The reaction [C8H17O3P]H* + HfCl4 → [C8H17O3P]HfCl3* + HCl at a full inhibitor layer of octylphosphonic acid (bound by OctPO3H2 → PC8H18O3* + ½ H2; 5.4 per nm²), less one molecule per cell, on pristine W(110) (1.48 nm² cell, gas at 10 Pa) was studied in transition-state theory on r2SCAN+rVV10 (remark: not checked against measurements; from a constrained structure, not a true saddle; the reference layer relaxed to a lower form; the top may be a constrained point on the way into the layer; with estimated vibrations), where its log10 of the forward prefactor in s⁻¹ at 250 °C, with the adsorbed state as the initial state equals 11.6 and its log10(k/s⁻¹) from the adsorbed state at 250 °C equals -16.8.

The reaction Hf(NMe2)4 → Hf(NMe2)3* + NMe2* (Hf(NMe2)4 = tetrakis(dimethylamido)hafnium) at a full inhibitor layer of isopropanol (bound by iPrOH → C3H7O* + ½ H2; 3.4 per nm²), less one molecule per cell, on pristine Cu(111) (1.48 nm² cell, gas at 10 Pa) was studied in transition-state theory on r2SCAN+rVV10 (remark: not checked against measurements; an unconfirmed saddle; the inhibitors move aside, over an unknown barrier; with estimated vibrations), where its log10 of the forward prefactor in s⁻¹ at 250 °C, with the adsorbed state as the initial state equals 9.9 and its log10(k/s⁻¹) from the adsorbed state at 250 °C equals -1.5.

The reaction Ru(EtCp)2 → C14H17Ru* + H* (by C-H scission; Ru(EtCp)2 = bis(ethylcyclopentadienyl)ruthenium) at a full inhibitor layer of ethanol (bound by EtOH + OH* → C2H5O* + H2O; 3.4 per nm²) on amorphous MoO₃ with 4.1 × 10¹⁴ OH/cm² (model of Mo native oxide) (1.46 nm² cell, gas at 10 Pa) was studied in transition-state theory on r2SCAN+rVV10 (remark: not checked against measurements; a structure isn't fully relaxed; from a constrained structure, not a true saddle; its electronic state is in doubt; may be too low, as electrons probably enter the slab's coarsely sampled conduction band; one patch of a glass that a learned potential made; the reference layer relaxed to a lower form; the true top may be higher; with estimated vibrations), where its log10 of the forward prefactor in s⁻¹ at 250 °C, with the adsorbed state as the initial state equals 13.6.

Within transition-state theory on r2SCAN+rVV10, the reaction O-H* + HfCp(OMe)3 → O-Hf(OMe)3* + CpH (HfCp(OMe)3 = (cyclopentadienyl)trimethoxohafnium) at a full inhibitor layer of aniline (bound by aniline + OH* → C6H6N* + H2O; 4.2 per nm²), less one molecule per cell, on amorphous HfO₂ with 6.7 OH/nm² (1.19 nm² cell, gas at 10 Pa) (remark: not checked against measurements; a higher saddle may lie on the way; one patch of a glass that a learned potential made; the top may be a constrained point on the way into the layer; with estimated vibrations) is found to have a log10 of the forward prefactor in s⁻¹ at 250 °C, with the adsorbed state as the initial state of 5.4 and a log10(k/s⁻¹) from the adsorbed state at 250 °C of -0.3.

Within transition-state theory on r2SCAN+rVV10, the reaction HfCp(NMe2)3 → C11H22HfN3* + H* (by C-H scission; HfCp(NMe2)3 = (cyclopentadienyl)tris(dimethylamido)hafnium) at a full inhibitor layer of butyltrihydroxysilane (bound by Si(nBu)(OH)3 → SiC4H11O3* + ½ H2; 5.1 per nm²) on pristine Ru(0001) (1.57 nm² cell, gas at 10 Pa) (remark: not checked against measurements; from a constrained structure, not a true saddle; with estimated vibrations) is found to have a log10 of the forward prefactor in s⁻¹ at 250 °C, with the adsorbed state as the initial state of 8.4 and a log10(k/s⁻¹) from the adsorbed state at 250 °C of -49.9.

Within transition-state theory on r2SCAN+rVV10, the reaction Co(CO)3(NO) → Co(CO)3* + NO* on clean TiN(100) (1.16 nm² cell, gas at 10 Pa) (remark: this method missed its lab check on sticking probabilities; its electronic state is in doubt; the adsorbed molecule has a nearly broken bond; the saddle may be that of another motion; with estimated vibrations) is found to have a log10 of the forward prefactor in s⁻¹ at 250 °C, with the adsorbed state as the initial state of 14.0 and a log10(k/s⁻¹) from the adsorbed state at 250 °C of 1.2.

Within transition-state theory on r2SCAN+rVV10, the reaction Si-H* + MoCl5 → Si-Cl* + MoHCl4 on Si(100)-(2×1), with one NH2 and one H on each dimer, and every NH2 on the same side of the row (1.18 nm² cell, gas at 10 Pa) (remark: this method missed its lab check on sticking probabilities; includes a rearrangement of the surface; the adsorbed molecule has a nearly broken bond; with estimated vibrations) is found to have a log10 of the forward prefactor in s⁻¹ at 250 °C, with the adsorbed state as the initial state of 11.6 and a log10(k/s⁻¹) from the adsorbed state at 250 °C of -3.0.

Within transition-state theory on r2SCAN+rVV10, the reaction MoCl5 → MoCl4* + Cl* at a full inhibitor layer of octylphosphonic acid (bound by OctPO3H2 → PC8H18O3* + ½ H2; 5.9 per nm²) on pristine Mo(110) (1.54 nm² cell, gas at 10 Pa) (remark: not checked against measurements; from a constrained structure, not a true saddle; the adsorbed precursor is ionized, so this holds only at about one per cell; with estimated vibrations) is found to have a log10 of the forward prefactor in s⁻¹ at 400 °C, with the adsorbed state as the initial state of 12.0 and a log10(k/s⁻¹) from the adsorbed state at 400 °C of -48.2.

Within transition-state theory on r2SCAN+rVV10, the reaction O-[C3H9Si]* + GaMe3 → O-GaMe2* + [C3H9Si]Me (GaMe3 = trimethylgallium) at a full inhibitor layer of (dimethylamino)trimethylsilane (bound by SiMe3(NMe2) + H* → SiC3H9* + C2H7N; 2.8 per nm²), less one molecule per cell, on amorphous SiO₂ with 4.1 OH/nm² (1.45 nm² cell, gas at 10 Pa) (remark: not checked against measurements; one patch of a glass that a learned potential made; the slab has a lower form; with estimated vibrations) is found to have a log10 of the forward prefactor in s⁻¹ at 250 °C, with the adsorbed state as the initial state of 13.1 and a log10(k/s⁻¹) from the adsorbed state at 250 °C of -8.3.

Within transition-state theory on r2SCAN+rVV10, the reaction Hf(NMe2)4 → C8H23HfN4* + H* (by C-H scission; Hf(NMe2)4 = tetrakis(dimethylamido)hafnium) at a full inhibitor layer of bis(dimethylamino)dimethylsilane (bound by SiMe2(NMe2)2 + H* → SiC4H12N* + C2H7N; 1.9 per nm²) on disordered RuO2 layer on Ru(0001), with 3.8 OH per nm² (a model of ruthenium's native oxide) (1.57 nm² cell, gas at 10 Pa) (remark: not checked against measurements; one patch of a glass that a learned potential made; with estimated vibrations) is found to have a log10 of the forward prefactor in s⁻¹ at 250 °C, with the adsorbed state as the initial state of 13.1 and a log10(k/s⁻¹) from the adsorbed state at 250 °C of 4.1.

The reaction O-[C4H12NSi]* + MoO2(acac)2 → O-MoO(acac)2(O[C4H12NSi])* (MoO2(acac)2 = bis(acetylacetonato)dioxomolybdenum) at a full inhibitor layer of bis(dimethylamino)dimethylsilane (bound by SiMe2(NMe2)2 + H* → SiC4H12N* + C2H7N; 1.8 per nm²) on amorphous Al₂O₃ with 7.2 OH/nm² (1.11 nm² cell, gas at 10 Pa) was studied in transition-state theory on r2SCAN+rVV10 (remark: not checked against measurements; crowded by its periodic images; one patch of a glass that a learned potential made; the slab has a lower form; with estimated vibrations), where its log10 of the forward prefactor in s⁻¹ at 250 °C, with the adsorbed state as the initial state equals 10.1 and its log10(k/s⁻¹) from the adsorbed state at 250 °C equals -13.9.

Within transition-state theory on r2SCAN+rVV10, the reaction Hf(NMe2)4 → Hf(NMe2)3* + NMe2* (Hf(NMe2)4 = tetrakis(dimethylamido)hafnium) at a full inhibitor layer of butanal (bound by butanal → C4H7O* + ½ H2; 5.4 per nm²), less one molecule per cell, on pristine Pt(111) (1.67 nm² cell, gas at 10 Pa) (remark: not checked against measurements; from a constrained structure, not a true saddle; the reference layer relaxed to a lower form; with estimated vibrations) is found to have a log10 of the forward prefactor in s⁻¹ at 250 °C, with the adsorbed state as the initial state of 7.9 and a log10(k/s⁻¹) from the adsorbed state at 250 °C of -13.4.

The reaction [C2H3O2]* + CoCp2 → C5H5* + [C2H3O2]Co(C5H5)* (CoCp2 = bis(cyclopentadienyl)cobalt) at a full inhibitor layer of acetic acid (bound by AcOH → C2H3O2* + ½ H2; 6.8 per nm²), less one molecule per cell, on bare Co(0001) (1.47 nm² cell, gas at 10 Pa) was studied in transition-state theory on r2SCAN+rVV10 (remark: not checked against measurements; an unconfirmed saddle; its electronic state is in doubt; with estimated vibrations), where its log10 of the forward prefactor in s⁻¹ at 250 °C, with the adsorbed state as the initial state equals 11.2 and its log10(k/s⁻¹) from the adsorbed state at 250 °C equals 1.4.

Within transition-state theory on r2SCAN+rVV10, the reaction MoCl5 → MoCl5* (between the inhibitors) at a full inhibitor layer of aniline (bound by aniline + OH* → C6H6N* + H2O; 3.6 per nm²) on (0001) surface of wurtzite CoO bearing 5.7 bridging OH groups per square nanometre, representing cobalt native oxide (1.40 nm² cell, gas at 10 Pa) (remark: not checked against measurements; from a constrained structure, not a true saddle; its electronic state is in doubt; the adsorbed precursor is ionized, so this holds only at about one per cell; the top may be a constrained point on the way into the layer; with estimated vibrations) is found to have a log10 of the forward prefactor in s⁻¹ at 400 °C, with the adsorbed state as the initial state of 12.1.